Calculated properties

Sn2V2Y (I4/mmm), in the YV2Ge2 lattice; SevenNet-0 (machine-learned potential); softest optical mode frequency at q = 0 (negative if unstable): -80.07 cm⁻¹